First-principles data

With r2SCAN, we obtain for Pt2AuGa(101) (P2/m) an electron work function of 5.06 eV.
Calculations on CaPaGe3(001) (Immm) with r2SCAN yield an electron work function of 2.15 eV.
Calculations on CrB-type ThRh(111) with r2SCAN yield an electron work function of 3.35 eV.
Calculations on TlHf2ZrS6(0001) (P-62m) with r2SCAN yield an electron work function of 5.14 eV.
Calculations on LaMgSi(001) (P4/nmm) with r2SCAN yield an electron work function of 2.68 eV.
Calculations on tetragonal LaPt2Ge2(112) with r2SCAN yield an electron work function of 3.91 eV.
With r2SCAN+rVV10, we obtain for half-Heusler TiPtSb(110) an electron work function of 4.49 eV.
Calculations on BaAg2Al2(103) (I4/mmm) with PBE yield an electron work function of 3.31 eV.
Calculations on NiPtGe(101) (Pnma) (ISPIN = 1) with r2SCAN yield an electron work function of 4.95 eV.
With r2SCAN, we obtain for PrGaSi(110) (I41md) an electron work function of 3.64 eV.
Calculations on V2CP MAX phase(0001) (P63/mmc) with r2SCAN+rVV10 yield an electron work function of 5.63 eV.
Calculations on BaPtHg(001) (P4/nmm) with r2SCAN yield an electron work function of 1.87 eV.
With PBE, we obtain for the (11-21) surface of Na2Pt (P6/mmm) an electron work function of 2.64 eV.
With r2SCAN, we obtain for LiPdZn(010) (Cmmm) (a different cut) an electron work function of 4.44 eV.
With PBE, we obtain for LaAu(311) (Fm-3m) an electron work function of 3.06 eV.
Calculations on KAcPb2(110) (Fm-3m) with r2SCAN+rVV10 yield an electron work function of 3.26 eV.
Calculations on YPdBi(001) (P4/nmm) with r2SCAN+rVV10 yield an electron work function of 3.27 eV.
With PBE, we obtain for Au2Be(001) (I4/mmm) an electron work function of 4.98 eV.
With r2SCAN, we obtain for the (210) surface of TiRhAs (Pnma) an electron work function of 4.37 eV.
With r2SCAN+rVV10, we obtain for the (0001) surface of Mo2N3 (P-3m1) an electron work function of 7.06 eV.
Calculations on LuAcSi(001) (I4/mmm) with r2SCAN+rVV10 yield an electron work function of 2.72 eV.
With r2SCAN+rVV10, we obtain for the (100) surface of ZrMoRu2 (I4/mmm) an electron work function of 4.21 eV.
Calculations on PdPtGe(001) (Pnma) with r2SCAN yield an electron work function of 4.77 eV.
Calculations on SrRh2Ge2(103) (I4/mmm) with r2SCAN yield an electron work function of 3.77 eV.
Calculations on B2 NiGa(111) (ISPIN = 1) with r2SCAN yield an electron work function of 4.64 eV.
With r2SCAN+rVV10, we obtain for LaB2C2(001) (P4/mbm) an electron work function of 2.64 eV.
With PBE, we obtain for rock-salt ThS(100) an electron work function of 2.24 eV. Experimentally, ThS (Fm-3m) has a work function of 3.4 eV (Richardson constant 100 A/cm2K2).
Calculations on AcRu2B2(111) (Fddd) with r2SCAN yield an electron work function of 2.64 eV.
With r2SCAN, we obtain for the (10-12) surface of BaSrCu4 (P6/mmm) an electron work function of 2.81 eV.
With r2SCAN, we obtain for BaPtIn(001) (P4/nmm) an electron work function of 1.76 eV.
Calculations on Sc2Au(010) (Pnma) with r2SCAN yield an electron work function of 3.63 eV.
With r2SCAN, we obtain for the (001) surface of LaTiTa5Mo3 (P4/nmm) an electron work function of 2.88 eV.